compound	method	long-wavelength index of refraction	electronic dielectric constant	refractive index at 589 nm	double refraction at long wavelengths	Δn(589 nm)	Abbe number	observed
nissonite (Cu2Mg2(PO4)2(OH)2·5H2O)	r2SCAN+rVV10 shifted to the HSE06 gap	1.59	2.52	1.60	0.037	0.045	50	refractive index = 1.621 (nissonite, at 589 nm, greatest principal value)